According to PBEsol+D3, a sheet of CdCl2 (R-3m) (1 layer) has a valence band maximum below the vacuum level of 8.04 eV.
According to optB88-vdW, a sheet of 2H-tungsten ditelluride (P6$_{3}$/mmc) (1L) has an electron affinity χ of 3.88 eV.
According to GGA-PBE, a neutral lanthanum monovacancy (3-fold site) in La$_{2}$SSe$_{2}$ (P$\bar{6}$m2) (vs. pure elements, 35 atoms/cell) has a defect formation enthalpy ΔH$_{f}$ of 5.45 eV.
At the GGA-PBEsol level, Sn$_{3}$Sr (Pm$\bar{3}$m) (remark: doubtful: it includes the strain energy of another functional's geometry) shows a ΔH$_{f}$ of -0.45 eV/atom.
According to GGA-PBE, a neutral As interstitial in CuAu-ordered GaAlAs2 (P-4m2) (32-atom cell, from the pure elements) has a defect formation enthalpy ΔH$_{f}$ of 3.52 eV.
According to GFN1-xTB (tight binding), SnSi$_{9}$ (Cm) has an average volume per atom of 22.8 Å³ per atom.
At the PET-OMAD-S (machine-learned potential) level, B4AlSb5 (Imm2) shows a ΔH$_{f}$ of 0.35 eV/atom.
According to DFT-LDA, a sheet of Pt$_{3}$SSe$_{5}$ (remark: doubtful) has a valence band maximum below the vacuum level of 5.87 eV.